Calculated properties

InSeO3F (P21/m), (100) facet, 8.4 Å slab | DFT-LDA | E_vac − E_CBM 5.37 eV
Sc3PdO (Cmcm), sulfur incorporated on the oxygen sublattice, 1/6 substitution | hybrid DFT (HSE06) | DOS within ~0.4 eV of E_F 0.583 states/eV per atom
BaCaSi (Pnma) | DFT (PBEsol) | atomic volume 31.7 Å^3/atom
BaSr2CrF8 (P-1) | r²SCAN+rVV10 | ΔH_f -3.83 eV atom⁻¹
FeIr3 (Pm-3m), tin incorporated on the iron sublattice, 1/8 substitution | DFT-LDA | spin polarisation of the electronic states near the Fermi level 6.56 %
ordered Sn0.5Ge0.25Si0.25 (P-3m1), (10-10) facet, 7.3 Å slab, dangling bonds saturated with H | hybrid DFT (HSE06) | ionisation energy 4.31 eV
Rb3PtH5 (P4/mbm), neutral vacant hydrogen site (6-fold site), 36-atom supercell | LC-ωPBE | calculated HOMO-LUMO gap 5.025 eV | net spin magnetic moment per cell 1 μB | largest local spin magnetic moment μ_spin 0.020 μB
V3Cr2 (I4/mmm) | SevenNet-0 (machine-learned potential) | atomic volume 12.5 Å^3/atom
CaNiRuGe2 (I-4m2) | vdW-DF-C09 | DOS within ~0.2 eV of E_F 0.385 states/eV per atom
rock-salt indium phosphide (Fm-3m), magnesium incorporated on the indium sublattice, 1/16 substitution | hybrid DFT (HSE06) (remark: doubtful) | substitution energy E_sub -0.41 eV
MoRh4Pt4 (I4/mmm), (100) facet, 8.2 Å slab | hybrid DFT (HSE06) | vacuum work function 5.21 eV
LaRhGa (P4/nmm), (100) facet, 4.3 Å slab | DFT (r2SCAN) | DOS within ~0.2 eV of E_F 0.957 states/eV per atom
ordered MoSe1.8Te0.2 (Cm), 2D sheet, 1L | rev-vdW-DF2 | ΔH_f -0.56 eV atom⁻¹
SbSeCl (P63mc), 2D sheet, 3L | HSE06+D3 (remark: doubtful) | E_vac − E_CBM 6.73 eV
YNbSi (I4/mmm), (100) surface, 3.9 Å film | hybrid DFT (HSE06) | DOS within ~0.2 eV of E_F 1.157 states/eV per atom
Nb2Al3 (C2/m), (001) facet, 14.3 Å slab | DFT (r2SCAN) | DOS within ~0.2 eV of E_F 0.669 states/eV per atom